First-principles data

We ran LAK + Boltzmann transport with a constant mean free path on Re3Ge7 in Cmcm (r2SCAN structure, axes a < b < c) (remark: not checked against measurements) and found that its transverse orbital magnetoresistance Δρ/ρ (averaged over three axes, with field times mean free path at 100 T nm) is 1.3 %, its transverse orbital magnetoresistance Δρ/ρ (averaged over three axes, with field times mean free path at 1000 T nm) is 77 %, its longitudinal orbital magnetoresistance Δρ/ρ (averaged over three axes, with field times mean free path at 100 T nm) is 0.090 % and its longitudinal orbital magnetoresistance Δρ/ρ (averaged over three axes, with field times mean free path at 1000 T nm) is 2.3 %. When Li3Tl in Fm-3m (r2SCAN structure) is calculated with r²SCAN + Boltzmann transport with a constant mean free path (remark: not checked against measurements), the transverse orbital magnetoresistance Δρ/ρ (averaged over three axes, with field times mean free path at 100 T nm) is 0.46 %, the transverse orbital magnetoresistance Δρ/ρ (averaged over three axes, with field times mean free path at 1000 T nm) is 18 %, the longitudinal orbital magnetoresistance Δρ/ρ (averaged over three axes, with field times mean free path at 100 T nm) is 0.31 % and the longitudinal orbital magnetoresistance Δρ/ρ (averaged over three axes, with field times mean free path at 1000 T nm) is 9.9 %. We ran HSE06 + Boltzmann transport with a constant mean free path on hcp Pb in P63/mmc (r2SCAN structure) (remark: not checked against measurements) and found that its transverse orbital magnetoresistance Δρ/ρ (averaged over three axes, with field times mean free path at 100 T nm) is 1.5 %, its transverse orbital magnetoresistance Δρ/ρ (averaged over three axes, with field times mean free path at 1000 T nm) is 28 %, its longitudinal orbital magnetoresistance Δρ/ρ (averaged over three axes, with field times mean free path at 100 T nm) is 0.81 % and its longitudinal orbital magnetoresistance Δρ/ρ (averaged over three axes, with field times mean free path at 1000 T nm) is 13 %. We ran PBEsol + Boltzmann transport with a constant mean free path on monoclinic Bi2Pd5 in C2/m (relaxed using the r2SCAN functional, b the shortest axis and a the longest) (remark: not checked against measurements) and found that its transverse orbital magnetoresistance Δρ/ρ (averaged over three axes, with field times mean free path at 100 T nm) is 4.0 %, its transverse orbital magnetoresistance Δρ/ρ (averaged over three axes, with field times mean free path at 1000 T nm) is 76 %, its longitudinal orbital magnetoresistance Δρ/ρ (averaged over three axes, with field times mean free path at 100 T nm) is 2.3 % and its longitudinal orbital magnetoresistance Δρ/ρ (averaged over three axes, with field times mean free path at 1000 T nm) is 33 %. We ran LAK + Boltzmann transport with a constant mean free path on Lu4Rh7Ge6 in Im-3m (r2SCAN structure) (remark: not checked against measurements) and found that its transverse orbital magnetoresistance Δρ/ρ (averaged over three axes, with field times mean free path at 100 T nm) is 2.6 %, its transverse orbital magnetoresistance Δρ/ρ (averaged over three axes, with field times mean free path at 1000 T nm) is 60 %, its longitudinal orbital magnetoresistance Δρ/ρ (averaged over three axes, with field times mean free path at 100 T nm) is 1.3 % and its longitudinal orbital magnetoresistance Δρ/ρ (averaged over three axes, with field times mean free path at 1000 T nm) is 19 %. We ran r²SCAN with spin–orbit coupling + Boltzmann transport with a constant mean free path on orthorhombic PbMgCa in Pnma (at the r2SCAN equilibrium geometry, lattice constants ordered b < a < c) (remark: not checked against measurements; its Fermi surface is small, so slight doping could change this greatly) and found that its transverse orbital magnetoresistance Δρ/ρ (averaged over three axes, with field times mean free path at 100 T nm) is 3.0 %, its transverse orbital magnetoresistance Δρ/ρ (averaged over three axes, with field times mean free path at 1000 T nm) is 110 %, its longitudinal orbital magnetoresistance Δρ/ρ (averaged over three axes, with field times mean free path at 100 T nm) is 0.39 % and its longitudinal orbital magnetoresistance Δρ/ρ (averaged over three axes, with field times mean free path at 1000 T nm) is 6.6 %. When tetragonal Ru2CaGe2 in I4/mmm (r2SCAN lattice parameters and atomic positions) is calculated with r²SCAN + Boltzmann transport with a constant mean free path (remark: not checked against measurements), the transverse orbital magnetoresistance Δρ/ρ (averaged over three axes, with field times mean free path at 100 T nm) is 1.4 %, the transverse orbital magnetoresistance Δρ/ρ (averaged over three axes, with field times mean free path at 1000 T nm) is 51 %, the longitudinal orbital magnetoresistance Δρ/ρ (averaged over three axes, with field times mean free path at 100 T nm) is 0.60 % and the longitudinal orbital magnetoresistance Δρ/ρ (averaged over three axes, with field times mean free path at 1000 T nm) is 9.4 %. We ran r²SCAN + Boltzmann transport with a constant mean free path on full-Heusler Pd2LiGe (r2SCAN lattice parameters and atomic positions) (remark: not checked against measurements; the lattice has imaginary phonons at 295 K in one or more functionals) and found that its transverse orbital magnetoresistance Δρ/ρ (averaged over three axes, with field times mean free path at 100 T nm) is 0.52 %, its transverse orbital magnetoresistance Δρ/ρ (averaged over three axes, with field times mean free path at 1000 T nm) is 18 %, its longitudinal orbital magnetoresistance Δρ/ρ (averaged over three axes, with field times mean free path at 100 T nm) is 0.10 % and its longitudinal orbital magnetoresistance Δρ/ρ (averaged over three axes, with field times mean free path at 1000 T nm) is 3.7 %.